compound & case & theory & remark & oxygen K-edge photoabsorption onset (defined by σ reaching 0.25 Mb) [eV] & O K-edge XAS centroid (528–548 eV) [eV] & O K-edge XANES peak energy (peak 1 of 3) [eV] & energy position of oxygen K-edge XANES peak 2 of 3 [eV] & E_peak (O K-edge absorption, peak 3 of 3) [eV] \\
\hline
a-InGaZnO (In:Ga:Zn = 5:1:3) & O atom (neighbours Zn at 1.97 Å (which has 4 O), Zn at 2.10 Å (5 O), In at 2.10 Å (6 O), In at 2.15 Å (5 O)), defect-free quenched configuration #6, spectral broadening 1 eV, measured ZnO peak used as the energy calibration standard & LAK with a full core hole on r²SCAN geometries & such values missed their lab check; a learned potential made the glass & 531.64 & 538.62 & 534.2 & 537.4 & 541.5 \\